First-principles data

compound  symmetry  system  functional  remark  E_surf [J m-2]
(100)-oriented CoNiB2 surface  C2/m, #12  7.2 Å thick layer  PBE  doubtful: it includes the strain energy of another functional's geometry  2.2